{"compound": "InGaZnO4 with an amorphous structure", "system": "O atom (bonded to 3 In and 1 Zn; 3.90 Å from the defect) at an O vacancy holding two H (charge 0; as two H on metals; the missing O was bonded to 1 Ga and 2 Zn; nearest metals Zn at 1.5 Å, Zn at 2.7 Å, Zn at 2.8 Å, Zn at 3.5 Å and Ga at 3.5 Å)", "method": "r2SCAN", "remark": "such values missed their lab check; a learned potential made the glass; the structure isn't a minimum in HSE06; includes a lasting rearrangement of the glass", "C_Q(¹⁷O) [MHz]": 2.09, "EFG asymmetry parameter η": 0.23}
{"compound": "hydroxylated α-cristobalite SiO2(101) (single silanols, 4.9 OH/nm²)", "system": "band of the C-H stretch of CH bonded to two C (5 modes per cell) at the reacting site after the step O-H* + SiPh(OMe)3 → O-SiPh(OMe)2* + MeOH, 1.6 nm² cell", "method": "r2SCAN+rVV10", "remark": "such values missed their lab check in r2SCAN+rVV10; the product may have lower forms", "intensity-weighted mean harmonic frequency [1/cm]": 3162, "anharmonic frequency (Morse estimate) [1/cm]": 3036, "ω_harm (D in place of H) [1/cm]": 2338}